DFT results

Crystal, Symmetry, System, Theory, Remark, Result, measured
Zr₃Ni₂Pd₂Sb₄, Pm, electrons, r2SCAN + SOC, "The undoped crystal's own electrons and holes change the coefficient by 10 μV/K or more up to 10²¹ per cm³ at 300 K, up to 10²¹ at 600 K and up to 10²¹ at 900 K, and the second set's often at heavier doping and lower temperature too. Those values hang on the overlap, and on giving electrons and holes the same relaxation time. HSE06 gives these bands no gap", peak τ-scaled power factor σS²/τ at 300 K 2.7 ×10¹⁰ W/(m K² s); peak τ-scaled power factor σS²/τ at 600 K 5.5 ×10¹⁰ W/(m K² s); peak τ-scaled power factor σS²/τ at 900 K 6.1 ×10¹⁰ W/(m K² s), -
gamma-Y₂Si₂O₇, -, electrons, HSE06 + SOC, -, Seebeck coefficient α for a doping density of 1e+18/cm³ at 900 K -555 μV/K; Seebeck coefficient α for a doping density of 1e+19/cm³ at 900 K -358 μV/K; Seebeck coefficient α for a doping density of 1e+20/cm³ at 900 K -175 μV/K; Seebeck coefficient α for a doping density of 1e+21/cm³ at 900 K -63 μV/K, -
MnTeO₃, Pnma, -, r2SCAN+U, -, E_hull 38 meV per atom; density ρ 5.83 g/cm3; formation energy per atom including spin-orbit coupling -1.535 eV/atom, -
La2Pd2In, P4/mbm, -, r²SCAN, -, phonon cutoff energy 18 meV, -
ThGeSe, I4/mmm, -, r²SCAN, -, d_NN(Ge–Ge) 2.87 Å; closest Th–Se contact distance 3.04 Å, -
Y₄Zr₃O₁₂, P1, -, r²SCAN, -, "√⟨u_a²⟩ of O at 298 K 0.075 Å; RMS atomic displacement (O, b axis, 298 K) 0.080 Å; root-mean-square displacement of oxygen along the c axis at 298 K 0.078 Å", -
GaRhF₆, R3̄, -, r²SCAN, -, root-mean-square displacement of gallium along the c axis at 298 K 0.066 Å; r.m.s. amplitude of thermal vibration of Ga transverse to the c-axis at T = 298 K 0.069 Å; root-mean-square displacement of rhodium along the c axis at 298 K 0.061 Å; r.m.s. amplitude of thermal vibration of Rh transverse to the c-axis at T = 298 K 0.063 Å; root-mean-square displacement of fluorine along the c axis at 298 K 0.098 Å; r.m.s. amplitude of thermal vibration of F transverse to the c-axis at T = 298 K 0.091 Å, -
ZrC₅H₅Br₃, P1̄, holes, r2SCAN + SOC, -, Seebeck coefficient α for a doping density of 1e+18/cm³ at 300 K 615 μV/K; Seebeck coefficient α for a doping density of 1e+19/cm³ at 300 K 418 μV/K; Seebeck coefficient α for a doping density of 1e+20/cm³ at 300 K 228 μV/K; Seebeck coefficient α for a doping density of 1e+21/cm³ at 300 K 76 μV/K, -
BaAu₂O₄, I4₁/a, -, r²SCAN, -, max. phonon frequency 669 cm-1; maximum ω_LO(Γ) 669 cm-1; average phonon frequency ⟨ω⟩ 313 cm-1; Debye temperature from the mean lattice vibrational frequency 600 K; widest gap in the phonon density of states 95 cm-1; ZPE 58.2 meV per atom, -
AgInGa₄Te₈, C2, holes, HSE06 + SOC, -, peak τ-scaled power factor σS²/τ at 300 K 6.2 ×10¹⁰ W/(m K² s); peak τ-scaled power factor σS²/τ at 600 K 18 ×10¹⁰ W/(m K² s); peak τ-scaled power factor σS²/τ at 900 K 26 ×10¹⁰ W/(m K² s), -
CuGaSeS, I2₁2₁2₁, 600 K, r²SCAN, -, "κ_L,a 3.0 W/m·K; κ_L,b 3.2 W/m·K; phonon thermal conductivity parallel to c 3.1 W/m·K", -
pseudobrookite-type Ga₂TiO₅, -, -, r²SCAN, -, mean atomic volume 11.1 Å3/atom, -
β′-MoO₃, P2₁/c, electrons, r2SCAN + SOC, -, Seebeck coefficient α for a doping density of 1e+18/cm³ at 900 K -696 μV/K; Seebeck coefficient α for a doping density of 1e+19/cm³ at 900 K -497 μV/K; Seebeck coefficient α for a doping density of 1e+20/cm³ at 900 K -300 μV/K; Seebeck coefficient α for a doping density of 1e+21/cm³ at 900 K -120 μV/K, -
SrBi₂ZrO₆, R3, holes, HSE06 + SOC, "The holes are so heavy that they may hop rather than move in bands, which the calculation assumes", Seebeck coefficient α for a doping density of 1e+18/cm³ at 600 K 785 μV/K; Seebeck coefficient α for a doping density of 1e+19/cm³ at 600 K 587 μV/K; Seebeck coefficient α for a doping density of 1e+20/cm³ at 600 K 388 μV/K; Seebeck coefficient α for a doping density of 1e+21/cm³ at 600 K 186 μV/K, -
BAsO₃, P1̄, -, r2SCAN+rVV10, -, vibrational free energy at 50 K 98 meV per atom; vibrational free energy at 100 K 97 meV per atom; vibrational free energy at 200 K 88 meV per atom; vibrational free energy at 298 K 74 meV per atom; vibrational free energy at 600 K 0.0 meV per atom; vibrational free energy at 1000 K -148 meV per atom, -
ordered BaZr₀.₅Ti₀.₅N₂, P4mm, 600 K, r²SCAN, -, median mean free path Λ of thermal energy carriers 12 nm; thermal-conductivity-weighted median phonon group velocity 2.5 km s⁻¹; median lifetime of heat-carrying phonons 4.8 ps, -
CoRu₇, P6̄m2, -, r²SCAN, -, zero-point lattice expansion ΔV/V 0.32 % of volume; equilibrium volume at 300 K 13.27 Å3/atom; density at 300 K 11.99 g/cm3; static-lattice bulk modulus 310 GPa; inverse compressibility at 0 K 306 GPa; inverse compressibility at 300 K 301 GPa, -
franklinite (ZnFe₂O₄), -, 300 K, r2SCAN+U, -, 3rd-order/2nd-order force ratio in percent for thermal displacements with classical statistics 17; 100 × τ_4ph⁻¹/τ_total⁻¹ for heat-carrying modes 5; percentage contribution of tunneling to thermal conductivity 3, -
TaRu₇, P6̄m2, -, r²SCAN, -, λ_ep 0.74; relative contribution of the three lowest phonon branches to λ 13 %; superconducting critical temperature T_c 6.9 K; T_c (anisotropic) 7.1 K; superconducting transition temperature from the McMillan formula 7.2 K; Allen-Dynes superconducting critical temperature 7.4 K, -
Nb3TeI7, P3m1, -, r2SCAN+rVV10 and r2SCAN, signs depend on the cell's orientation, piezoelectric charge constant (d15) 4.1 pC/N; piezoelectric charge constant (d22) 2.0 pC/N; piezoelectric charge constant (d31) -0.8 pC/N; piezoelectric charge constant (d33) 8.2 pC/N, -
PtGeSe, Pca2₁, -, r²SCAN, -, elastic stiffness C44 62.7 GPa; elastic stiffness C55 65.8 GPa; elastic stiffness C66 63.7 GPa, -
AgScSnS₄, Imma, -, r²SCAN, -, E_hull 0.0 meV per atom; atomization energy per atom 4.18 eV/atom; density ρ 4.26 g/cm3; formation energy per atom including spin-orbit coupling -1.036 eV/atom, -
ZrO₂, P4₂/nmc, -, r²SCAN, -, average linear thermal expansion coefficient at 300 K 10.7 ppm/K; average linear CTE (300–1000 K) 11.9 ppm/K; full-QHA average linear expansion coefficient α at 300 K 11.6 ppm/K; average Gruneisen parameter at 300 K 2.03; thermal pressure coefficient at 300 K 5.6 MPa/K; zero-point lattice expansion ΔV/V 0.72 % of volume, "linear thermal expansion coefficient 10.5 10⁻⁶/K (tetragonal, 273 to 1273 K)"
arsenopyrite-type RuSbS, -, 300 K, r²SCAN, -, a-axis κ_ph within one 100 nm crystallite 9.3 W/m·K; lattice thermal conductivity along the b axis within a single 100 nm grain 8.9 W/m·K; c-axis κ_ph within one 100 nm crystallite 9.1 W/m·K, -